4H-SiC (space group P63mc), As on Si's site next to interstitial H, on the hexagonal site of Si, net spin 0 μB at charge +2 and 1 μB at charge +1, in a metastable form at charge +1 by DD-r2SCAN (remark: one charge is never the lowest (negative U); the pair isn't bound at some charges) → ΔQ (+2/+1) 1.67 amu^½ Å, maximum atomic displacement between charge states +2 and +1 1.10 angstrom
reaction Ir(C2H4)2(Cp)* → Ir(C2H4)2* + (Cp)* on Ir(111) precovered with 1.2 (Cp) per nm², cell cross-section 1.61 nm^2 by RPBE//rev-vdW-DF2 (remark: the clean surface's value is doubtful; DFT didn't follow the whole path; it binds differently on the clean surface) → transition-state destabilization relative to the clean surface, both energies referenced to the gas (positive = less stable) 0.96 eV
monoclinic (P21/c) Hf0.5Zr0.5O2 where La and Y occupy 6.25% and 6.25% of the cation sites and compensating vacancies occupy 3.12% of the O sites, relaxed lattice parameters and positions (zero stress), one Hf14Zr14La2Y2O62 SQS, no configurational averaging by HSE (remark: not checked against measurements) → shortest cell edge in the pseudocubic setting 5.183 angstrom, intermediate edge length of the pseudocubic cell 5.231 angstrom, pseudocubic long-axis length 5.339 angstrom
the reaction Si(CH3)2(OC(CF3)(CHC(CF3)(O)))* → Si(CH3)(OC(CF3)(CHC(CF3)(O)))* + CH3* on Cu(111) by optB88-vdW//rev-vdW-DF2 (remark: not checked against measurements) → surface reaction energy ΔE, each adsorbate in its own cell 0.87 eV